{"formula": "ordered Cd0.5Zn0.5O", "sg": "#26", "xc": "r²SCAN", "magnetic moment per atom [μB per atom]": 0.00}
{"formula": "Cs6Pt7Ge7", "sg": "#174", "xc": "vdW-DF3-opt2", "magnetic moment per atom [μB per atom]": 0.00}
{"formula": "OsGa2", "sg": "#139", "xc": "r²SCAN", "magnetic moment per atom [μB per atom]": 0.00}
{"formula": "Ca3MgGe2Te2O14", "sg": "#12", "xc": "HSE", "magnetic moment per atom [μB per atom]": 0.00}
{"formula": "ordered Bi2Se2.5S0.5", "sg": "#11", "xc": "r2SCAN+rVV10", "magnetic moment per atom [μB per atom]": 0.00}
{"formula": "ZrNi2Al4Si", "sg": "I4/mmm", "xc": "r2SCAN+rVV10", "magnetic moment per atom [μB per atom]": 0.00}
{"formula": "CdIn4Sn", "sg": "Cmmm", "xc": "r²SCAN", "magnetic moment per atom [μB per atom]": 0.00}
{"formula": "terbium niobate", "sg": "#141", "xc": "r²SCAN", "remark": "4f moments left out", "magnetic moment per atom [μB per atom]": 0.00}
{"formula": "Zn2InPS2", "sg": "Imm2", "xc": "r2SCAN+rVV10", "magnetic moment per atom [μB per atom]": 0.00}
{"formula": "ZnSnTcN3", "sg": "#21", "xc": "r²SCAN", "magnetic moment per atom [μB per atom]": 0.00}
{"formula": "ordered Zr0.25Ti0.75", "sg": "#59", "xc": "r²SCAN", "magnetic moment per atom [μB per atom]": 0.00}
{"formula": "WReB4", "sg": "P-6m2", "xc": "r²SCAN", "magnetic moment per atom [μB per atom]": 0.00}
{"formula": "MgThV2O8", "sg": "Pc", "xc": "r2SCAN+U", "magnetic moment per atom [μB per atom]": 0.00}
{"formula": "ScTiRuRh", "sg": "#216", "xc": "r²SCAN", "magnetic moment per atom [μB per atom]": 0.00}
{"formula": "Na3AgMo4O12", "sg": "#204", "xc": "r²SCAN", "magnetic moment per atom [μB per atom]": 0.00}
{"formula": "CrWS4", "sg": "#187", "xc": "r2SCAN+rVV10", "magnetic moment per atom [μB per atom]": 0.00}
{"formula": "LuTiN2", "sg": "R-3m", "xc": "r²SCAN", "magnetic moment per atom [μB per atom]": 0.00}
{"formula": "In3GaSeS3", "sg": "Pm", "xc": "r2SCAN+rVV10", "magnetic moment per atom [μB per atom]": 0.00}
{"formula": "Pm3S4", "sg": "#220", "xc": "r2SCAN+rVV10", "remark": "4f moments left out", "magnetic moment per atom [μB per atom]": 0.00}
{"formula": "ordered Ge0.5Si0.5O2", "sg": "#20", "xc": "r²SCAN", "magnetic moment per atom [μB per atom]": 0.00}
{"formula": "TlCoAsO4", "sg": "#4", "xc": "r2SCAN+U", "remark": "the magnetic order is undecided", "magnetic moment per atom [μB per atom]": 0.00}
{"formula": "DyTiNbO6", "sg": "P21/c", "xc": "r²SCAN", "remark": "4f moments left out", "magnetic moment per atom [μB per atom]": 0.00}
{"formula": "ScNb2", "sg": "#164", "xc": "r²SCAN", "magnetic moment per atom [μB per atom]": 0.00}
{"formula": "AlB2-type titanium diboride", "xc": "r²SCAN", "magnetic moment per atom [μB per atom]": 0.00}
{"formula": "K3PtIn", "sg": "#164", "xc": "r²SCAN", "magnetic moment per atom [μB per atom]": 0.00}
{"formula": "Hf3TiO8", "sg": "I-42m", "xc": "r²SCAN", "magnetic moment per atom [μB per atom]": 0.00}
{"formula": "orthorhombic La4310", "sg": "#64", "xc": "r²SCAN", "remark": "the magnetic order is undecided", "magnetic moment per atom [μB per atom]": 0.24}
{"formula": "vulcanite copper monotelluride", "xc": "rev-vdW-DF2", "magnetic moment per atom [μB per atom]": 0.00}
{"formula": "Sc4AlB6", "sg": "#65", "xc": "r²SCAN", "magnetic moment per atom [μB per atom]": 0.00}
{"formula": "Al3CP3ON6", "sg": "#174", "xc": "r²SCAN", "magnetic moment per atom [μB per atom]": 0.00}
{"formula": "ZrTaC2", "sg": "#129", "xc": "r²SCAN", "magnetic moment per atom [μB per atom]": 0.00}
{"formula": "SrCd2Sb2", "sg": "#62", "xc": "r²SCAN", "magnetic moment per atom [μB per atom]": 0.00}